First-principles data

r2SCAN run on YZr2Co3 (P4/mmm) finished: magnetisation = 0.26 T, spin polarisation at Fermi level = 45 %
r2SCAN+rVV10 run on C11H11Br2NO5 (P-1) finished: calculated least direct gap = 2.21 eV
r2SCAN run on CaRh2GaSn (P4/nmm, no. 129) finished: colour CIELAB (L*) = 80, colour CIELAB (a*) = 0.00, colour CIELAB (b*) = 5, colour CIELAB (C*) = 5
r2SCAN run on LaCuZn3 (Cmcm, no. 63) finished: resistivity times mean free path along worst axis = 19.8 ×10⁻¹⁶ Ω m²
r2SCAN run on Ag2MnSe3 (C2/c, no. 15) finished: mean Bader basin volume (Ag) = 19.5 Å³, mean Bader basin volume (Mn) = 12.2 Å³, mean Bader basin volume (Se) = 26.8 Å³
r2SCAN run on CaAu2Zn5 (Immm) finished: interband ε2 (0.5 eV) = 98, interband ε2 (0.75 eV) = 71, interband ε2 (1 eV) = 41, interband ε2 (1.25 eV) = 29, interband ε2 (1.5 eV) = 24, interband ε2 (2 eV) = 17
r2SCAN+rVV10 run on Rb2LaBiTe4 (P2/m, no. 10) finished: energy above hull = 11 meV/atom, cohesive energy = 3.53 eV/atom, density = 5.42 g/cm³, formation energy with spin-orbit coupling = -1.190 eV/atom
r2SCAN run on Ta3VCr8 (P3m1) finished: elastic constant (C11) = 380 GPa, elastic constant (C12) = 195 GPa, elastic constant (C13) = 187 GPa, elastic constant (C33) = 396 GPa, elastic constant (C44) = 70.3 GPa, elastic constant (C14) = 1.8 GPa
r2SCAN run on Ca2PdO4 (Pbam, no. 55) finished: bulk modulus = 126 GPa
r2SCAN run on Ba8PtAu3 (C222, no. 21) finished: mean Bader charge (Ba) = 0.86 e, mean Bader charge (Pt) = -1.89 e, mean Bader charge (Au) = -1.67 e
r2SCAN run on Ti8CN2 (C2/m) finished: volume = 13.6 Å³/atom
r2SCAN run on Cu2FeGeS4 (I-4, no. 82) finished: energy above hull = 0.0 meV/atom, cohesive energy = 3.99 eV/atom, density = 4.32 g/cm³ [observed: Cu2FeGeS4 (tetragonal, I-42m): density = 4.26 g/cm³ (X-ray density)]
r2SCAN run on WRh2Pt (Ama2) finished: states at the Fermi level per eV per atom of its element (W 5d) = 0.51, states at the Fermi level per eV per atom of its element (Rh 4d) = 0.77, states at the Fermi level per eV per atom of its element (Pt 5d) = 0.45
r2SCAN run on MnPd8Cu2 (C2/m, no. 12) finished: mean Bader charge (Mn) = 0.98 e, mean Bader charge (Pd) = -0.19 e, mean Bader charge (Cu) = 0.27 e
r2SCAN run on YFePt6 (P4/mmm, no. 123) finished: formation energy = -0.66 eV/atom
r2SCAN run on ordered Sr0.5Ca0.5AuGa (P-3m1, no. 164) finished: calculated band gap with spin-orbit coupling = 0.00 eV
HSE06 run on EuFeP2O7 (P-1, no. 2) finished: calculated least direct gap = 2.26 eV
r2SCAN+rVV10 run on C12H10Cu3I3N6 (P-1, no. 2) finished: electron effective mass = 7.50 m_e
r2SCAN run on Li2PaIrO6 (R-3) finished: electrons per atom (filled shells, Pa 6d) = 1.6, band centre from the valence band top (filled shells, Pa 6d) = -4.55 eV, electrons per atom (filled shells, Pa 5f) = 1.5, band centre from the valence band top (filled shells, Pa 5f) = -3.03 eV, electrons per atom (filled shells, Ir 5d) = 6.3, band centre from the valence band top (filled shells, Ir 5d) = -4.54 eV
r2SCAN run on CuMg2GaS4 (I-42m, no. 121) finished: hole mass (in the ab plane) = 3.4 m_e, hole mass (along c) = 4.3 m_e
r2SCAN run on ordered LaNiSb0.5P0.5 (P-6m2, no. 187) (remark: metallic, and in good metals electrons carry most of the heat) finished: bulk over shear modulus = 2.41, longitudinal sound speed = 4.64 km/s, transverse sound speed = 2.40 km/s, mean sound speed = 2.69 km/s, Debye temperature = 287 K, minimum lattice thermal conductivity = 0.68 W/(m K)
r2SCAN+rVV10 run on Rb2PuI4Br2 (C2/m, no. 12) finished: magnetic moment = 0.00 μB/atom
r2SCAN run on Pt2Ga (Fm-3m, no. 225) finished: elastic constant (C11) = 274 GPa, elastic constant (C12) = 151 GPa, elastic constant (C44) = 44.2 GPa
r2SCAN+rVV10 run on ErHCl (R-3m, no. 166) finished: absorption of a small sphere in water (400 to 700 nm) = 16 μm²/μm³, absorption of a small sphere in water (700 to 1350 nm) = 6.2 μm²/μm³
r2SCAN run on TbAgSn (P63mc) finished: bulk modulus = 79 GPa
r2SCAN run on CaThN2 (I41/amd, no. 141) finished: hole mass (in the ab plane) = 0.72 m_e, hole mass (along c) = 4.1 m_e
HSE06 run on BaBi2CoO2(PO4)2 (P21/c, no. 14) finished: calculated band gap = 4.12 eV
r2SCAN+U+rVV10 run on WF5 (C2/c, no. 15) finished: magnetisation = 0.14 T
r2SCAN+rVV10 run on C4H6AuClN2 (P-1, no. 2) finished: volume = 11.2 Å³/atom
r2SCAN run on Ni2PdAs (Cmcm, no. 63) finished: states at the Fermi level = 0.47 per eV per atom
r2SCAN+U run on MgNiFeO(PO4)2 (Pnma) finished: hole mass (along b) = 1.5 m_e, hole mass (along a) = 13 m_e
r2SCAN+rVV10 shifted to the HSE06 gap run on Pb4GeS5 (I4, no. 79) finished: refractive index at 589 nm (across c) = 4.77, refractive index at 589 nm (along c) = 4.33